DFT results

formula & functional & minimum interfacial distance [Å] & interfacial dipole [eV] \\
\hline
P42/n Nb3Si(100) on Fm-3m SnTe(100) & r2SCAN+rVV10 & 2.64 & -0.37 \\